intermetallic Ag9In2Ga (space group No. 123); DFT-PBEsol; DOS within ~0.4 eV of EF 0.316 states/eV per atom
scandium hafnium nitride (Sc5HfN6) (space group No. 12); HISS; DOS within ~0.4 eV of EF 0.104 states/eV per atom